Simulation summary

- cubic TaN (space group Fm-3m), in tension along [110], other stresses relaxed: r2SCAN (remark: in r2SCAN the structure is unstable, or nearly so, even before it's strained) distance between the Ta-N neighbours that the load stretches most (at 7.2% tensile strain) 2.227 Å, distance between the Ta-N neighbours that the load stretches most (at 7.5% tensile strain) 2.228 Å